Computed values

[r²SCAN+rVV10 with HSE06 band edges] rhombohedral Sb2Te3 (space group R-3m), Y on Sb's site, in the growth that favours it most, with chemical potentials relative to the elements of -3.89 eV for Y and 0 eV for Sb (remark: an unsure finite-size correction; not checked against measurements): E_f(q = 0, EF = E_VBM) = 0.26 eV, midgap formation energy = 0.26 eV
[r2SCAN meta-GGA] amorphous oxide of In and Zn in the atomic ratio 2:1, In atom (with a share of the trapped electrons; neighbours O at 2.14, 2.14, 2.16 and 2.16 Å; nearest metal In at 2.80 Å; 3.5 Å from the defect) at interstitial H (charge -1; as a hydroxyl; nearest metals In at 2.5 Å, In at 2.8 Å, In at 2.8 Å, In at 3.1 Å and In at 3.4 Å) (remark: a learned potential made the glass; metals trap two of the electrons, and in HSE06 such forms are almost never as stable as charge +1; includes a lasting rearrangement of the glass): Δns in the atomic sphere relative to the same atom without the defect = 0.07
[PBE0-D3(BJ)] gas-phase reaction Nb(OtBu)5 + NH3 → Nb(NH2)(OtBu)4 + tBuOH: modulus of the imaginary harmonic frequency of the transition structure = 644 1/cm, r‡(N···H), breaking = 1.399 Å, r‡(Nb···O), breaking = 2.279 Å, interatomic distance between oxygen and hydrogen in the transition state, for the bond that forms = 1.119 Å, interatomic distance between niobium and nitrogen in the transition state, for the bond that forms = 2.200 Å
[PBE0-D3(BJ)//ωB97X-D3(BJ)] gas-phase dissociation TiCl2(OtBu) → TiCl2 + OtBu (remark: not checked against measurements): D_0 = 4.57 eV
[r2SCAN meta-GGA] amorphous InGaZnO4, O atom (bonded to 3 In; 3.23 Å from the defect) at an O vacancy holding one H (charge +1; as H on metal; the missing O was bonded to 1 In, 1 Ga and 1 Zn; nearest metals Ga at 2.0 Å, Zn at 2.0 Å, In at 2.5 Å, Zn at 3.2 Å and In at 3.4 Å) (remark: not checked against measurements; a learned potential made the glass; without the cell's charged background, about 0.2 eV higher per unit of positive charge; with the core hole its sign may differ): initial-state O 1s core-level binding energy shift relative to the O average in the defect-free film = -0.20 eV, initial-state chemical shift of the O 1s XPS binding energy from the same atom's defect-free value = 0.00 eV
[optB88-vdW//r²SCAN+rVV10] amorphous Al2O3 with 7.2 OH per nm², reaction [C6H6N]* + WCl5 → Cl* + [C6H6N]WCl4 at a full inhibitor layer of aniline (bound by aniline + OH* → C6H6N* + H2O; 4.5 per nm²), less one molecule per cell,, 1.11 nm² cell (remark: not checked against measurements; one patch of a glass that a learned potential made; the slab has a lower form): transition-state level, with the zero of energy at the separated reactants = -0.28 eV, energy barrier with respect to the adsorbed state = 0.53 eV, overall energy change of reaction from isolated reactants to isolated products = -0.32 eV
[r²SCAN ΔSCF on r²SCAN+rVV10 geometries] pristine W(110), N atom (in C6H18N3Ti; bonded to 2 C and Ti) of the adsorbed product of the step Ti(NMe2)4 → Ti(NMe2)3* + NMe2*, adsorbate coverage of 0.88 per nm² (remark: not checked against measurements; the product may have lower forms): N 1s core-electron binding energy shift (ΔCEBE) referenced to N attached to 2 C and one Ti in gaseous Ti(N(CH3)2)4 after addition of the work function of the surface without adsorbates = -0.18 eV, initial-state part of the N 1s shift (relative to N bonded to 2 C and Ti in gaseous Ti(NMe2)4, after adding the adsorbate-free surface's work function) = 1.69 eV, final-state (screening) part of the N 1s shift (relative to N bonded to 2 C and Ti in gaseous Ti(NMe2)4, after adding the adsorbate-free surface's work function) = -1.87 eV
[GGA-PBEsol] oxygen at the coincidence-lattice interface of rhodium (111) with the tantalum-terminated (0001) face of WC-type TaN, 1 solute per 1.00 nm², 16:13 surface unit cell match, twist angle 13.9°, TaN strain 1.5% and 1.5% (remark: the same calculation in r2SCAN missed its lab check; an idealized interface, with no sites tried inside the TaN; the conductor would break within itself first): Δ(2γ_int) per solute atom in the Rice-Wang model, solute on the Rh fracture surface (negative = embrittling) = 0.09 eV
[HSE06 on r²SCAN geometries] amorphous InGaZnO_x (In/Ga/Zn molar ratio 5/1/6), O atom (bonded to 1 In and 3 Zn; 2.56 Å from the defect) at interstitial H (charge -1; as H on metal; nearest metals In at 1.9 Å, Zn at 1.9 Å, Zn at 3.0 Å, In at 3.1 Å and In at 3.3 Å) (remark: such values missed their lab check; a learned potential made the glass; usually not the lowest form at this charge): ¹⁷O quadrupolar coupling constant C_Q = -1.64 MHz
[r²SCAN+rVV10] polar orthorhombic ZrO2 (space group 29) with cation-site Cd at 3.12% and compensating O vacancies on 1.56% of the O sublattice, stress-free, one Zr31CdO63 SQS, monodomain, 1 = long axis, 3 = polarization direction with fluorite as the nonpolar reference (remark: not checked against measurements): piezoelectric strain constant d33 = -2.2 pm/V, piezoelectric strain constant d31 = -1.8 pm/V, piezoelectric strain constant d32 = -3.6 pm/V, piezoelectric strain constant d15 = -2.4 pm/V, piezoelectric strain constant d24 = 8.4 pm/V, d33,f with in-plane substrate clamping, along c = -3.96 pm/V
[CCSD(T) with measured sublimation enthalpies] reaction MoO2Br2(g) + 3/2 Si2H6(g) → Mo(s) + SiBr2(g) + 2 SiO(g) + 9/2 H2(g): ΔrH(298 K) = 1.76 eV
[HSE06 hybrid DFT] hafnium(IV) silicate (HfSiO4) (space group #141), oxygen–silicon divacancy (V(O)–V(Si)), charge -1, spin 1/2, about C1 symmetry, nucleus: Hf with 8 O at 1.92 to 2.37 Å, 4.48 Å from the atom with the most spin (remark: this charge is never the stable one): ∫(ρ↑ − ρ↓) dV over the atom's Voronoi cell = 0.002 electrons, atomic d spin population ρd (PAW sphere) = 0.002 electrons